{"formula": "orthorhombic Ni2Te", "sg": "No. 63", "xc": "rVV10", "remark": "without LO-TO splitting", "highest phonon wavenumber at q = 0 (without LO–TO splitting) [cm⁻¹]": 255}